Calculated properties

Within transition-state theory on optB88-vdW//r²SCAN+rVV10, Mo(CO)6 adsorbed on a full inhibitor layer of methanethiol (bound by MeSH + OH* → CH3S* + H2O; 4.5 per nm²), less one molecule per cell, on amorphous Al2O3 with 7.2 OH/nm² (1.11 nm² supercell) (remark: not checked against measurements; one patch of a glass that a learned potential made; the slab has a lower form; with estimated vibrations) is found to have a Arrhenius activation energy of molecular desorption (250 °C) of 0.73 eV, a log10 of the rate constant of molecular desorption in s⁻¹ (150 °C) of 7.7, a log10 of the rate constant of molecular desorption in s⁻¹ (250 °C) of 9.4 and a log10 of the rate constant of molecular desorption in s⁻¹ (350 °C) of 10.5.

the reaction CH2C(CH2)N* → CH2CN* + CH2* on Si-terminated CoSi2(111) was studied in rev-vdW-DF2 (remark: not checked against measurements), where its reaction energy (each species adsorbed separately) equals 0.89 eV.

the reaction CH3N(CH)CCHN(CH2)CH2* → CH3N(C)CCHN(CH2)CH2* + H* on Ni-terminated δ-Ni2Si(100) (axes b < a < c) was studied in harmonic transition-state theory on rev-vdW-DF2 (remark: this method missed its lab check on barriers), where its log10 of the forward rate constant in s⁻¹ (200 °C) equals 5.4, its log10 of the forward rate constant in s⁻¹ (300 °C) equals 6.8, its log10 of the forward rate constant in s⁻¹ (400 °C) equals 7.8 and its log10 of the backward rate constant in s⁻¹ (300 °C, per site at unit coverages) equals 9.9.

Within rev-vdW-DF2, Br in place of one Mo atom 0.6 Å below the Si-terminated Mo3Si(110) surface (Br relaxes off the site) (remark: metastable, as the impurity lies lower away from the site) is found to have a height of Br above the clean surface's top atoms of 0.74 Å, a displacement of Br from the lattice site of 2.03 Å, a distance from Br to the nearest Mo of 2.78 Å, a distance from Br to the nearest Si of 2.79 Å, a Bader charge of Br of -0.44 e and a largest displacement of a host atom of 0.14 Å.

A substitutional zinc impurity at the zirconium site (Zn_{Zr}) in ZrN in Fm-3m was studied in optB86b-vdW on r²SCAN geometries (remark: not checked against measurements), where its solution energy (against bulk Zn and bulk Zr) equals 3.94 eV.

the gas-phase reaction SiOFBr⁻ → SiOF + Br⁻ was studied in ωB97M-V//ωB97X-D3(BJ) (remark: not checked against measurements), where its dissociation energy at 0 K equals 2.11 eV.

Within r²SCAN+rVV10, a surface N atom (bonded to 3 H and Hf; donating an H bond to O; 0.9 Å above the adsorbate-free surface's top heavy atom) beside reacted acetylacetone (enol) (split into C5H7O2 (on Hf) and H (on N)) on amino-functionalized (001) facet of monoclinic-phase HfO2, carrying 3.8 NH2 bridges and 3.8 OH bridges per nm² (adsorption density 0.95 nm⁻²) (remark: the surface is metastable, as it has a lower form; other products may be lower) is found to have a shortest bond length N-H of 1.01 Å, a longest bond length N-H of 1.02 Å, a bond length N-Hf of 2.42 Å and a hydrogen-bond length from H to its acceptor (donated to O) of 2.15 Å.

Within ωB97M-V/C-PCM//B3LYP-D4, the cleavage of the Si-N bond in Si(NH2)F2-N(SiH3)2 (a Si3N4 model cluster) by aqueous F⁻ (3 extra explicit H2O, [etchant] = 1 M, associative pathway) (remark: this method missed its lab check; probably overstates the barrier, as another protonated group would leave first; ωB97M-V's Si-N barriers are far below those from measured etch rates) is found to have a Gibbs energy barrier at 25 °C (largest rise from the reactants or any minimum reached first) of 70.6 kJ/mol and a log10 of the Eyring rate per bond in s⁻¹ (25 °C, 1 mol/L of etchant) of 0.4.

Within DFT (r2SCAN), H interstitial in amorphous Ga-Zn-O (Ga:Zn = 1:1) (hydroxyl form, q = +1, O bound to Ga/Zn at 1.86/1.97 Å, next-closest O to H 1.75 Å away) (remark: a learned potential made the glass; this method's wavenumbers just missed their lab check) is found to have a harmonic O-H stretch wavenumber of 3292 cm-1, a O-H bond length of 0.986 Å and a Bader charge of H of 0.62 e.

Within scalar-relativistic MP2, the Ne–Ge pair (neutral atoms, isolated) (vs. Ecm, classical scattering on the repulsive part of V(r), lowest state found) (remark: not checked against measurements) is found to have a momentum-transfer cross section (at 100 eV) of 2.71 Å².

Within LAK ΔSCF on r²SCAN geometries, an In atom (with a share of the trapped electrons; neighbours O at 2.09, 2.13, 2.22 and 2.23 Å; nearest metal In at 2.72 Å; 3.64 Å from the defect) at interstitial H (charge -1; as a hydroxyl; nearest metals Ga at 2.4 Å, Zn at 2.6 Å, In at 2.8 Å, Zn at 3.3 Å and Zn at 3.4 Å) in reduced-density amorphous InGaZnO4 (ρ = 4.75 g cm⁻³) (remark: not checked against measurements; a learned potential made the glass; metals trap two of the electrons, and in HSE06 such forms are almost never as stable as charge +1; includes a lasting rearrangement of the glass; without the cell's charged background, about 0.2 eV higher per unit of positive charge) is found to have a core-level In 3d binding-energy shift (relative to its element's mean in the defect-free film) of -0.68 eV.

Within B2GP-PLYP-D3(BJ)//ωB97X-D3(BJ), the gas-phase dissociative electron attachment e⁻ + ZnEt(nPr) → Zn(nPr)⁻ + C2H5 (remark: not checked against measurements) is found to have a thermochemical threshold energy at 0 K of 1.96 eV.